According to harmonic transition-state theory on RPBE//rev-vdW-DF2, the elementary step RuCl2(CO)3* + B* ⟶ RuCl(CO)3* + BCl* on B-precovered Ru(0001) at 23.9 B per nm² (surface cell area 1.59 nm²) (remark: an adsorbed state may be short-lived; the barrier may be too high, as the path starts above the reactants' lowest state; the surface itself rearranges; the layer rearranges into a higher form than its reference, and a lower one may exist; the search may have missed a lower arrangement of the layer; may be too fast, as any rise to the separated fragments isn't counted) has a log10 of the forward rate constant in s⁻¹ (200 °C, per site at unit coverages) of -11.3, a log10 of the forward rate constant in s⁻¹ (300 °C, per site at unit coverages) of -7.0 and a log10 of the forward rate constant in s⁻¹ (400 °C, per site at unit coverages) of -4.0.

At the harmonic transition-state theory on RPBE//rev-vdW-DF2 level, the reaction CH2OH* → HCHO* + H* on Rh(100) shows a log10 of the forward rate constant in s⁻¹ (200 °C) of 7.9, a log10 of the forward rate constant in s⁻¹ (300 °C) of 8.8, a log10 of the forward rate constant in s⁻¹ (400 °C) of 9.4 and a log10 of the backward rate constant in s⁻¹ (300 °C, per site at unit coverages) of 5.3.

At the harmonic transition-state theory on rev-vdW-DF2 level, the reaction Ir(C2H4)2(acac)* → Ir(C2H4)(acac)* + C2H4* on Ir(111) precovered with 7.4 Si per nm² (1.61 nm² cell, acac: acetylacetonate) (remark: this method missed its lab check on clean surfaces' barriers; the surface itself rearranges; may be too fast, as any rise to the separated fragments isn't counted) shows a log10 of the forward rate constant in s⁻¹ (200 °C) of 2.2, a log10 of the forward rate constant in s⁻¹ (300 °C) of 4.2, a log10 of the forward rate constant in s⁻¹ (400 °C) of 5.5 and a log10 of the reaction probability per collision from the gas (300 °C) of 0.0.

According to harmonic transition-state theory on r²SCAN+rVV10//rev-vdW-DF2, the elementary step MoBr4* + Al* ⟶ MoBr3* + AlBr* on Al-precovered Mo(110) at 14.3 Al per nm² (surface cell area 1.12 nm²) (remark: the same calculation in rev-vdW-DF2 missed its lab check on clean surfaces' barriers; it may split as it lands; may be too fast, as any rise to the separated fragments isn't counted) has a log10 of the forward rate constant in s⁻¹ (200 °C, per site at unit coverages) of 6.0, a log10 of the forward rate constant in s⁻¹ (300 °C, per site at unit coverages) of 7.2 and a log10 of the forward rate constant in s⁻¹ (400 °C, per site at unit coverages) of 8.0.